r2SCAN meta-GGA gives the K_i defect in CuAu-ordered Ga0.5Al0.5As (alloy with an ordered atomic arrangement) (remark: this charge state isn't settled) a distance from the K atom to its nearest neighbour, As (charge -1) of 2.85 Å.